Computed values

Compound	Case	Method	Remark	Result
a-HfO$_2$ on a-In$_3$GaZn$_2$O$_8$	added Al atom (bonded to 5 O at 1.81 to 2.00 Å; 1.3 Å into the amorphous In3GaZn2O8 from the interface) at Al on In's site with added H (charge +1; 0.6 Å into the amorphous In3GaZn2O8 from the interface) in a stack	r2SCAN ΔSCF on HSE06 geometries	atoms' shifts narrowly missed their lab check; one small model of the interface	core-level Al 2p binding energy (from the valence band maximum of amorphous In3GaZn2O8, calibrated to one measured line) 72.42 eV
Ti$_3$AlC(001)/a-HfO$_2$/Ti$_3$AlC(001) stack	Al atom (bonded to 1 Cl at 2.24 Å and 8 Ti at 2.66 to 3.20 Å; bonded to the added Cl; 0.3 Å into the electrode from the electrode's outer plane) at Cl on O's site (1.9 Å into the amorphous HfO2 from the electrode's outer plane) in a stack	r2SCAN ΔSCF	atoms' shifts narrowly missed their lab check; one small model of the interface; the stack's own moments are left out	core-level Al 2p binding energy (from the Fermi level, calibrated to one measured line) 72.58 eV